Computed values

Au2Ag7InSn2 (No. 156) by r2SCAN → average DOS within approximately ±0.4 eV of the Fermi level 0.294 states/eV per atom
MnFe2Pd4Ni5 (No. 123) by PBEsol → average DOS within approximately ±0.4 eV of the Fermi level 0.896 states/eV per atom, degree of spin polarisation around EF -37.87 %, highest spin moment of any atom 3.288 μ_B
Ba4Ru3O10 (Cmce), Bi substituting for Ru (site 1 of 2), 1 in 6 by HSE06 → average DOS within approximately ±0.4 eV of the Fermi level 0.049 states/eV per atom, degree of spin polarisation around EF -86.00 %, M_tot per cell 9 μ_B, highest spin moment of any atom 1.588 μ_B
RuPdSi4 (No. 166) by r2SCAN → average DOS within approximately ±0.4 eV of the Fermi level 0.354 states/eV per atom
TiRu6Si5 (No. 12), neutral silicon vacancy (site 3 of 3), periodic cell with 36 atoms by HSEsol → average DOS within approximately ±0.4 eV of the Fermi level 0.153 states/eV per atom
Fe5Sn7 (No. 107), indium replacing tin (site 1 of 3), sublattice concentration 1/21 by r2SCAN → average DOS within approximately ±0.4 eV of the Fermi level 0.511 states/eV per atom, degree of spin polarisation around EF -16.91 %, M_tot per cell 36.79 μ_B, highest spin moment of any atom 2.721 μ_B
BaAu2GaAl (No. 67), platinum replacing gold (5-fold site), sublattice concentration 1/12 by PBEsol → average DOS within approximately ±0.4 eV of the Fermi level 0.560 states/eV per atom
Ir3Ga2Al (P4/mmm), Si substituting for Ga, 1 in 8 by BEEF-vdW (remark: doubtful: the average over energy may be far from the value at the Fermi level itself, and can even change the other way) → average DOS within approximately ±0.4 eV of the Fermi level 0.299 states/eV per atom
TiTa6W (No. 200), hafnium replacing titanium, sublattice concentration 1/4 by rMS-RPBEl → average DOS within approximately ±0.4 eV of the Fermi level 1.000 states/eV per atom
Hf4Zr2C5 (No. 166), niobium replacing hafnium (site 1 of 2), sublattice concentration 1/12 by r2SCAN+SOC → average DOS within approximately ±0.4 eV of the Fermi level 0.378 states/eV per atom
CuO (No. 131), palladium replacing copper, with 5% palladium by BEEF-vdW → average DOS within approximately ±0.4 eV of the Fermi level 0.567 states/eV per atom
Fe2NiAs (No. 139), tin replacing arsenic, sublattice concentration 1/9 by r2SCAN → average DOS within approximately ±0.4 eV of the Fermi level 0.426 states/eV per atom, degree of spin polarisation around EF -18.56 %, M_tot per cell 52.88 μ_B, highest spin moment of any atom 2.907 μ_B
MoRuCoSi3 (No. 160), manganese replacing molybdenum (4-fold site), sublattice concentration 1/6 by r2SCAN+rVV10 → average DOS within approximately ±0.4 eV of the Fermi level 0.336 states/eV per atom
Ti2TaB6 (No. 162) by HSE06 → average DOS within approximately ±0.4 eV of the Fermi level 0.185 states/eV per atom
Ti4Zn (No. 69) by PBEsol → average DOS within approximately ±0.4 eV of the Fermi level 1.210 states/eV per atom
TiNbCo5Al (No. 25), neutral aluminum on the niobium site, periodic cell with 32 atoms by r2SCAN (remark: doubtful) → average DOS within approximately ±0.4 eV of the Fermi level 0.621 states/eV per atom, degree of spin polarisation around EF -39.87 %, M_tot per cell 7.853 μ_B, highest spin moment of any atom 1.342 μ_B